Computed values

Formula & Symmetry & Case & Theory & Remark & Result \\
\hline
Fe1 Pt1 Te4 & P2/m, no. 10 & - & GGA-PBEsol & - & a 5.317 angstrom; unit-cell parameter b 3.860 angstrom; c-axis lattice parameter 6.764 angstrom; ρ_calc 9.106 g/cm3; average nearest-neighbour interatomic distance 2.562 angstrom; average bond length from Pt to its 6 closest atoms 2.682 angstrom \\
Pd3Se4 & C2/m & - & r²SCAN+D3(BJ) & - & D(E) averaged from about 0.4 eV below to about 0.4 eV above EF 0.394 states/eV per atom \\
Cl2 Co3 O10 Se4 & C2/m, no. 12 & In atom occupying a Co lattice site (site 1 of 2), 1 in 6 & r²SCAN+rVV10 & doubtful: it includes the strain energy of another functional's geometry & substitutional energy -0.19 eV \\
Ag1 Au2 In1 Mg2 Y3 & Cm, no. 8 & - & GGA-PBEsol & - & D(E) averaged from about 0.4 eV below to about 0.4 eV above EF 0.661 states/eV per atom \\
Rh2AgZn3 & P4/mmm & (101) surface, 11.5 Å film & HSE & - & theoretical energy band gap 0.00 eV \\
C2 Cr3 & R-3c, no. 167 & - & LDA & - & frequency of the lowest Γ-point optical mode (negative values denote imaginary frequencies) -104.5 cm⁻¹ \\
In2 Pd1 Sc1 & Cmcm, no. 63 & (001) facet, 3.6 Å film & GGA-PBEsol & - & E_vac − EF 3.92 eV \\
ordered Zr0.5Ti0.5Pd7 & P4/mmm, no. 123 & neutral Pd monovacancy (site 3 of 5), 32-atom cell & r²SCAN+SOC & - & D(E) averaged from about 0.4 eV below to about 0.4 eV above EF 0.891 states/eV per atom \\
Cu1 In1 & I4/m, no. 87 & (100) facet, 4.7 Å film & GGA-PBEsol & - & E_vac − EF 4.21 eV \\
B2 Ge1 V5 & Fmmm, no. 69 & Ga atom occupying a Ge lattice site, 1 in 4 & r²SCAN & - & substitutional energy 0.96 eV \\
ordered In0.5Ga0.5F3 & R-3, no. 148 & (11-20) facet, 5.2 Å film & GAM & doubtful: it includes the strain energy of another functional's geometry & specific surface energy 0.69 J m-2 \\
Ag2 Al1 Mn2 S6 & C2/m, no. 12 & (010) facet, 10.1 Å film & GGA-PBEsol & - & net spin moment 0.56 μ_B/atom \\
Nb2SSe3 & P-6m2 & neutral S vacancy, 36-atom cell & HSE06+D3(BJ) & - & D(E) averaged from about 0.4 eV below to about 0.4 eV above EF 0.531 states/eV per atom \\
Nb1 Zn3 & P-6m2, no. 187 & - & PBEsol+DMFT & - & largest lasting magnetic moment of any d shell in the paramagnetic regime 0.183 μB; largest unscreened (instantaneous) d-shell local moment 1.767 μB; quasiparticle mass renormalization 1.105 \\
B1 Co6 Ta2 & Fm-3m, no. 225 & N atom occupying a B lattice site, 1 in 4 & SevenNet-0 (machine-learned potential) & - & substitutional energy 0.92 eV \\
Ag1 Rh2 Sc3 & P4/mmm, no. 123 & - & BLYP & - & D(E) averaged from about 0.4 eV below to about 0.4 eV above EF 0.681 states/eV per atom \\
C1 Te2 Y4 & C2/m, no. 12 & (110) facet, 10.9 Å film & BEEF-vdW & - & D(E) averaged from about 0.2 eV below to about 0.2 eV above EF 0.701 states/eV per atom \\
Hf2 S5 Se1 Sn1 & - & atomically thin sheet & HSE & - & IP 6.92 eV \\
Co4 Ru1 Si5 & P4/mmm, no. 123 & (101) facet, 11.1 Å film & HSE & - & theoretical energy band gap 0.00 eV \\
H1 La2 Li1 O3 & Immm, no. 71 & (010) facet, 5.6 Å film & N12-SX & doubtful: it includes the strain energy of another functional's geometry & specific surface energy 1.15 J m-2 \\
Ge3 Hf1 La2 Rh4 & P-4m2, no. 115 & neutral Rh monovacancy (site 1 of 3), 30-atom cell & GGA-PBEsol & - & D(E) averaged from about 0.4 eV below to about 0.4 eV above EF 0.614 states/eV per atom \\
BaAg2HfSe4 & I222 & - & optB88-vdW & - & theoretical energy band gap 0.93 eV \\
Mo3 Nb1 Se8 & P-6m2, no. 187 & neutral Se monovacancy (site 4 of 4), 36-atom cell, from the pure elements & r²SCAN+D3(BJ) & - & E_form 3.33 eV \\
CsNa2H3 & Immm & Ca substituting for Na, 1 in 18 & r²SCAN & - & a 4.214 angstrom; unit-cell parameter b 4.736 angstrom; c-axis lattice parameter 11.96 angstrom; mean distance between the dopant and its 5 nearest neighbours 2.280 angstrom; per-atom volume change ΔV/V0 1.565 % \\
Sc2ZrAl6 & P6/mmm & Ti substituting for Zr, 1 in 6 & HSE & - & substitutional energy 0.73 eV \\
Cu5Sb & - & (010) film, about 8 Å thick, with Pb for the outermost Sb & HISS & doubtful & D(E) averaged from about 0.2 eV below to about 0.2 eV above EF 0.226 states/eV per atom \\
PbCl2 & - & (001) film, about 9 Å thick & GGA-PBEsol & - & IP 6.75 eV \\
Ti2CrCo & P4/mmm & (110) surface, 6.3 Å film & r²SCAN & doubtful & net spin moment 0.62 μ_B/atom \\
Ta4GeSi & P4/mcc & (101) surface, 3.9 Å film & GGA-PBEsol & - & D(E) averaged from about 0.2 eV below to about 0.2 eV above EF 0.837 states/eV per atom \\
ordered Cd0.6Zn0.4S0.4Te0.6 & Imm2, no. 44 & (100) facet, 8.6 Å film & r²SCAN+rVV10 & - & theoretical energy band gap 1.51 eV \\
ordered PdNiGe0.5Si0.5 & P4mm, no. 99 & neutral Ge-on-Pd antisite defect (next to 4 Ge, 4 Ni, 4 Pd and 1 Si), 24-atom cell & mBEEF & - & D(E) averaged from about 0.4 eV below to about 0.4 eV above EF 0.340 states/eV per atom \\
Ca1 Mg1 Pd1 & Pnma, no. 62 & (010) facet, 8.6 Å film & HSE & doubtful & D(E) averaged from about 0.2 eV below to about 0.2 eV above EF 0.402 states/eV per atom \\